First-principles data

Within r²SCAN, Sc₃SeS₂ [Immm] is found to have a net moment of 0.00 μB per atom. Within r²SCAN, Ta₄Hf₂Lu₄SiC₈ [P2/m] is found to have a net moment of 0.00 μB per atom. SnKSiP₂ [C2/m] was studied in r²SCAN+rVV10, where its net moment equals 0.00 μB per atom. Within r²SCAN, NbSnBaRbO₆ [F4̄3m] is found to have a net moment of 0.00 μB per atom. Within r²SCAN, ReHg₂O₅ [P2₁/c] is found to have a net moment of 0.00 μB per atom. Ti₂Zn₃GeN₆ [Cm] was studied in r²SCAN, where its net moment equals 0.00 μB per atom. Within r²SCAN, Dy₂Ca₃O₆ [C2/m] (remark: 4f moments left out) is found to have a net moment of 0.00 μB per atom. WPN [Pnma] was studied in HSE06, where its net moment equals 0.00 μB per atom. Within r²SCAN, V₁₅Sn₄BiO₄₈ [P1] is found to have a net moment of 0.00 μB per atom. Within r²SCAN, ZrY₄Si₃ [I4/mcm] is found to have a net moment of 0.49 μB per atom. Within r²SCAN+rVV10, PdMgTe [F4̄3m] is found to have a net moment of 0.00 μB per atom. Y₂CTe [R3̄m] was studied in r²SCAN+rVV10, where its net moment equals 0.00 μB per atom. Mn2FeOs2Ir [C2/m] was studied in r²SCAN, where its net moment equals 0.01 μB per atom. HfGe₂O₆ [C2/c] was studied in r²SCAN+rVV10, where its net moment equals 0.00 μB per atom. Bi₂Ba₃O₆ [I4/mmm] was studied in r²SCAN, where its net moment equals 0.00 μB per atom. Within PBEsol, TiZrGeSi₃ [C2] is found to have a net moment of 0.00 μB per atom.